Compound; Symmetry; Case; Theory; Remark; Result
Si0.5Ge0.5(100)-(2×1), with one H on each dimer atom; -; etch step H2O2(g) → H2O (near the surface, with no covalent bond to it) + O (on the site's own Ge and its neighbour Si), with the surface's Ge-Si (the named bond) parted (the first reaction of H2O2 near the Ge-Si dimer bond of (*Si)2(*SiH)GeH), near the site: one Si atom starts bonded to H at 1.49, Ge at 2.38, Ge at 2.39, Ge at 2.44 Å, 1.22 nm² cell; HSE06-D3(BJ)//r²SCAN+rVV10 with a ωB97M-V cluster correction; "r2SCAN+rVV10 missed its lab check on barriers; another bond may react more easily; one random arrangement of the alloy"; "reaction barrier with respect to the adsorbed reactant 1.31 eV; transition-state energy relative to the separated reactants 1.07 eV; barrier height for the reverse reaction 5.87 eV; effective activation energy E_a,eff (largest uphill climb from any state to a later one) 1.31 eV"
amorphous Si3N4 with 4.3 NH2 and 4.3 NH per nm²; -; "C atom (in a molecule with no bond to the surface; bonded to 3 H and N; one of 2 alike) of intact adsorbed SiMe3(NMe2), coverage 0.86 per nm²"; r²SCAN on r²SCAN+rVV10 geometries; "one small patch, and a learned potential made the glass; the surface is metastable, as it has a lower form"; "initial-state Bader charge of C (no core hole) 0.31 e; Bader charge of C with the core hole (hole charge included) -0.75 e; ΔN_Bader of the adsorbate (core-hole state minus ground state, overestimates charge transfer) 0.07; max–min spread in initial-state C 1s chemical shifts among like atoms 0.14 eV"
Co(CH2CHCH2)(CO)* → Co(CH2CHCH2)* + CO* on Co/Si-terminated CoSi2(110); -; -; harmonic transition-state theory on RPBE//rev-vdW-DF2; -; "log10(k_f/s⁻¹) at 200 °C 10.1; log10(k_f/s⁻¹) at 300 °C 10.6; log10(k_f/s⁻¹) at 400 °C 10.9; log10 of the reverse rate constant in s⁻¹ at 300 °C, per site at unit coverages 1.0"
amorphous 1:2:1 indium-gallium-zinc oxide; -; "Ga atom (with a share of the trapped electrons; neighbours O at 1.84, 1.85 and 2.04 Å; nearest metal In at 2.71 Å; 2.52 Å from the defect) at interstitial H (charge -1; as a hydroxyl; nearest metals Ga at 2.4 Å, Ga at 2.5 Å, In at 3.1 Å, Ga at 3.3 Å and Ga at 3.3 Å)"; DFT (r2SCAN); "a learned potential made the glass; metals trap two of the electrons, and in HSE06 such forms are almost never as stable as charge +1; includes a lasting rearrangement of the glass"; n_s(defect) − n_s(no defect) within the same atom's sphere 0.09
VN (vanadium nitride); Fm-3m, cubic; (111)[11-2] shear loading, all other σ_ij = 0; DFT (r2SCAN); in r2SCAN the structure is unstable, or nearly so, even before it's strained; "true shear stress at a shear strain of 21% 27.5 GPa; true shear stress at a shear strain of 24.5% 32.5 GPa; true shear stress at a shear strain of 28% 37.1 GPa; true shear stress at a shear strain of 31.5% 40.7 GPa; true shear stress at a shear strain of 35% 44.1 GPa; true shear stress at a shear strain of 38.5% 46.7 GPa"
hydroxylated monoclinic HfO2(-111), with 2.3 terminal OH and 2.3 bridging OH per nm²; -; reaction O-H* + SiI4 → O-SiI3* + HI (first ligand exchange), 1.31 nm² cell; transition-state theory on r²SCAN+rVV10; "this method missed its lab check on barriers; a higher saddle may lie on the way; the reference surface relaxed to a lower form; the saddle may be that of another motion; the surface rearranged as it relaxed"; "log10 k (s⁻¹) from an intermediate, T = 100 °C 5.1; log10 k (s⁻¹) from an intermediate, T = 200 °C 6.8; log10 k (s⁻¹) from an intermediate, T = 300 °C 7.9; log10 k (s⁻¹) from an intermediate, T = 400 °C 8.7"
HfZrO4 (hafnium zirconium oxide); Pc, monoclinic; Y_{Zr}-N_{O} complex, ordered phase of the alloy, minimum-energy defect configuration at each q; DD-r²SCAN; not checked against measurements; "relaxation volume of the defect with charge 0 10.0 Å³; slope of the defect formation energy versus biaxial strain in the (001) plane (tensile positive) for charge state 0 -143 meV/%; strain coefficient of the formation energy for uniaxial stress along [100], tension positive, charge state q = 0 44 meV/%"
amorphous 3:1:1 indium-gallium-zinc oxide; -; O atom (neighbours Zn at 1.87 Å (which has 4 O), Ga at 1.92 Å (6 O), In at 2.03 Å (6 O)), defect-free, melt-quenched sample 8, broadened by 1 eV, energy scale aligned to the experimental peak of ZnO; r²SCAN with half a core hole; "such values missed their lab check; a learned potential made the glass"; "oxygen K-edge XAS onset (0.25 Mb cross-section threshold) 531.81 eV; normalized first moment of the O K-edge XAS spectrum over 528–548 eV 539.04 eV; 1st peak energy in O K-XANES (of 4 peaks) 534.1 eV; O K-edge NEXAFS peak energy (2nd peak out of 4) 539.1 eV; O K-edge photoabsorption peak location (no. 3 of 4) 541.0 eV; position of the 4th of 4 absorption peaks at the O K edge 545.4 eV"